## IrAl2 (space group I4/mmm)
r²SCAN results
remark: doubtful: the cell is unstable against strain in DFT
elastic constant C11: 155.0 GPa
elastic constant C12: 271.4 GPa
elastic constant C13: 125.9 GPa
elastic constant C33: 374.6 GPa
elastic constant C44: 150.7 GPa

## In3AlAs4 (space group R3m), under biaxial strain of -0.75% in the (0001) plane
CHGNet 0.3.0+D3(BJ) (machine-learned potential) results
volume: 26 Å³/atom

## Ga2B3N3P2 (space group Cm), at p = 5 GPa
GLLB-SC results
hole mass (harmonic mean over directions): 0.406 m_e

## Co3NiSi4 (space group R3), under biaxial strain of +1% in the (11-20) plane
LDA results
density of states within about 0.2 eV of the Fermi level: 0.390 states/eV per atom
energy relative to the unstrained cell: 2.809 meV/atom
mean in-plane stress, positive in tension: 4.215 GPa

## Sr4ZrTi3O12 (space group Pmmm), (010) biaxial strain, ε_∥ = +1%, ε_⊥ = 0
r²SCAN results
calculated band gap: 2.4 eV

## Hf3Zr2C2N3 (space group Cm), +3% biaxial strain in the (100) plane
GGA-PBE results
density of states within about 0.2 eV of the Fermi level: 0.262 states/eV per atom
energy relative to the unstrained cell: 34.29 meV/atom
mean in-plane stress, positive in tension: 14.31 GPa

## SrFe5P3 (space group Cmcm)
GGA-PBE results
largest spin moment on one atom: 2.360 μB

## La2RuAlO6 (space group R-3), uniaxially strained by -1% along [0001]
GGA-PBEsol results
net magnetic moment: 0.1 μB/atom

## SiC (space group P63/mmc)
r²SCAN results
density of states within about 0.2 eV of the Fermi level: 0.092 states/eV per atom

## La3Ta2N3O4 (space group I-4m2), uniaxially strained by -2.25% along [110]
r²SCAN results
mean transverse strain: 0.781 %

## Zn2SSe (space group P3m1)
GGA-PBE results
remark: without LO-TO splitting
highest zone-center phonon frequency: 285 cm-1

## B2 RuGa (space group Pm-3m)
r²SCAN results
density of states within about 0.2 eV of the Fermi level: 0.842 states/eV per atom
mean Fermi velocity: 5.070 10⁵ m/s

## SnSi2 (space group P3m1)
GGA-PBEsol results
density of states within about 0.4 eV of the Fermi level: 0.099 states/eV per atom

## ScSbSe2Te, two-dimensional structure
HSE06+D3(BJ) results
remark: doubtful
ionization energy: 4.9 eV

## Sc2Ge3Se6 (space group R3m)
rev-vdW-DF2 results
density: 4.976 g/cm³
mean distance to the nearest neighbour: 2.629 Å
lattice constant a: 3.808 Å
lattice constant c: 62.31 Å
mean distance from the Se site to its first shell of neighbours: 2.664 Å

## ZrTi3N4 (space group C2/m), under biaxial strain of +1% in the (010) plane
GFN1-xTB (tight binding) results
energy relative to the unstrained cell: 2.690 meV/atom
mean in-plane stress, positive in tension: 4.311 GPa